DFT results

C_i defect near the interface of nitrided SiO2 on the (11-20) face of 4H-SiC, 0.1 Å into the amorphous SiO2 from interface 2, bonded to 1 H + 1 N + 1 Si at charge +2, bonded to 1 O + 2 Si at charge -2 by HSE06 hybrid DFT (remark: one site in one model; its rebonding leaves an atom further out short of a bond; this method missed its lab check) => A_iso(C-13) at the site of maximum spin density, q = -1 75.8 MHz